Simulation summary

r2SCAN run on monoclinic As4MgSr4Zn (Cm, no. 8) finished: hole conductivity effective mass (directional harmonic mean) = 0.354 m0